Within PBE, Ga substituting for Ge in Mg2SnGeO6 (R3) (1 in 4) (remark: doubtful: it includes the strain energy of another functional's geometry) is found to have a substitution energy of 1.44 eV. A Zn substitutional on Si (ZnSi) in cubic CoNi$_{3}$Si$_{8}$ (cobalt nickel silicide) (Pm$\bar{3}$m, no. 221) (1 in 16) was studied in revPBE (remark: doubtful: it includes the strain energy of another functional's geometry), where its substitution energy equals 0.22 eV. Pb substituting for Nb in Zr2TaNbN4 (Pmm2) (1 in 4) was studied in PET-MAD-S 1.6 (machine-learned potential), where its substitution energy equals 6.16 eV. Within LDA, P substituting for Te (site 1 of 4) in SnGe4SeTe4 (Cm) (1 in 12) (remark: doubtful: it includes the strain energy of another functional's geometry) is found to have a substitution energy of 0.67 eV. Within PBEsol, an As substitutional on Se (AsSe) (10-fold site) in orthorhombic HISe$_{2}$Y$_{2}$ (Pmm2, no. 25) (1 in 8) (remark: doubtful) is found to have a substitution energy of 2.05 eV. An I substitutional on Se (ISe) in rhombohedral MnSe (manganese(II) selenide) (R$\bar{3}$m, no. 166) (1 in 14) was studied in PBEsol, where its substitution energy equals 0.90 eV. Within PET-MAD-S 1.6 (machine-learned potential), an Al substitutional on Pt (AlPt) (site 2 of 3) in trigonal Pt$_{3}$Se$_{5}$Te (P3m1, no. 156) (1 in 12) (remark: doubtful: it includes the strain energy of another functional's geometry) is found to have a substitution energy of -1.03 eV. Within LDA, Al substituting for Zn in ZnO (F-43m) (1 in 16) (remark: doubtful: it includes the strain energy of another functional's geometry) is found to have a substitution energy of -2.93 eV.